transition-state theory on ωB97M-V//r²SCAN+rVV10 predicts that (1,3-cyclohexadiene)(p-cymene)ruthenium adsorbed on a full inhibitor layer of (dimethylamino)trimethylsilane (bound by SiMe3(NMe2) + H* → SiC3H9* + C2H7N; 2.8 per nm²) on a-SiO2 with a surface OH coverage of 4.1 per nm² (1.45 nm² surface unit cell) (remark: not checked against measurements; one patch of a glass that a learned potential made; the slab has a lower form; with estimated vibrations) has a log10 of the rate constant for non-dissociative desorption in s⁻¹ at 150 °C of 9.9, a log10 of the rate constant for non-dissociative desorption in s⁻¹ at 250 °C of 11.7 and a log10 of the rate constant for non-dissociative desorption in s⁻¹ at 350 °C of 12.8.